First-principles data

Formula, Space group, Case, Method, Remark, Result
tetragonal CuCd₂GaTe₄, I4̄2m, (101) face, DFT-r2SCAN, -, surface formation energy 0.36 J m⁻²
monoclinic Pb₂HgO₂Cl₂, C2/m, -, HSEsol, -, static dielectric constant 25.4
triclinic Y₄Hf₃O₁₂, P1̄, -, DD-RSH-CAM with spin-orbit coupling, -, "calculated smallest vertical gap relative to the band gap E_g, both from DD-RSH-CAM 0.00 eV"
SrIn2As2, P63/mmc, -, DFT-HSE06, -, calculated band gap 0.20 eV
cubic Li₂AuZn, F4̄3m, -, DFT-r2SCAN, -, modulus of rigidity (G) 22 GPa; modulus of elasticity 59 GPa
YAuZn4, P-6m2, -, DFT-r2SCAN, -, modulus of rigidity (G) 48 GPa; modulus of elasticity 123 GPa
tetragonal Ni₉SiSb₂, P4/mmm, -, DFT-r2SCAN, -, modulus of rigidity (G) 82 GPa; modulus of elasticity 217 GPa
tetragonal Ti₄NbC₄, I4/m, (310) face, DFT-r2SCAN, -, WF 4.03 eV
monoclinic VB₂O₄, P2₁/c, "temperature: 300, grain: 50", r2SCAN+U+rVV10, without scattering by spins, "maximum directional κ_L at 300 K from the r2SCAN+U phonon Boltzmann transport equation 9.77 W m⁻¹ K⁻¹; average κ_L at 300 K without isotope scattering (r2SCAN+U, phonon BTE) 7.84 W m⁻¹ K⁻¹; r2SCAN+U phonon thermal conductivity in the a direction at 300 K from Boltzmann transport theory 6.93 W m⁻¹ K⁻¹; lattice thermal conductivity along the b axis at 300 K (BTE, r2SCAN+U) 9.77 W m⁻¹ K⁻¹; κ_L along c at 300 K (r2SCAN+U, phonon BTE) 6.50 W m⁻¹ K⁻¹"
hexagonal MnPtAl, P6̄2m, -, DFT-r2SCAN, -, bulk modulus B_0 141 GPa
orthorhombic ZrCoP, Pnma, -, r2SCAN+rVV10, -, bulk modulus B_0 210 GPa
trigonal HoCrTeO₆, P3̄1c, -, r2SCAN+U+rVV10, -, density 6.75 g/cm^3; energy relative to the most stable decomposition products -4 meV/atom
cubic Ti₆Ga₂H, Fm3̄m, -, DFT-r2SCAN, -, magnetic moment per atom 0.00 Bohr magnetons per atom
orthorhombic Dy₃TlS, Pnma, (203) face, r2SCAN+rVV10, -, surface formation energy 1.29 J m⁻²
rhombohedral arsenic pentasulfide (As₄S₁₀), R3c, (112̄0) face, DFT-r2SCAN, -, ionization potential 6.85 eV
double perovskite Ba₂LuSbO₆, -, -, r2SCAN0, -, volume 14.4 Å^3/atom